compound; symmetry; system; theory; maximum phase-matched d_eff at 2090 nm [pm/V]; phase-matched figure of merit d_eff²/n³ at 2090 nm [pm²/V²]; powder d_eff (λ = 2090 nm) [pm/V]; maximum SHG coefficient d for parallel pump and harmonic polarizations at 2090 nm [pm/V]
triclinic InPSe2S2; P1; wavelength: 2090; at 2090 nm, r²SCAN carried to HSE06's gap by Miller's rule; 25.13; 50.32; 32.57; 63.99